DFT results

[GGA-PBEsol] hexagonal CdSe₃Zn₂ (P6₃mc): G_Hill = 22.03 GPa, VRH-averaged elastic modulus E = 58.75 GPa, elastic constant C11 = 87.26 GPa, elastic constant C12 = 45.06 GPa, elastic constant C13 = 38.36 GPa
[MACE-MPA-0 (machine-learned potential)] orthorhombic Ag₃Pd₃Sn₂ (Pmm2): G_Hill = 21.13 GPa, VRH-averaged elastic modulus E = 58.97 GPa